Simulation summary

O vacancy with added H near the amorphous La2O3/amorphous SiO2 interface, 3.1 Å into the amorphous La2O3 from interface 1; TASK (remark: one site in one model; shallow levels aren't counted; the passivant doesn't stay bonded at the defect; includes a wider rearrangement of the stack); stable charge with the Fermi level at the VBM of amorphous La2O3: 3 e; stable charge with the Fermi level at the CBM of amorphous La2O3: -1 e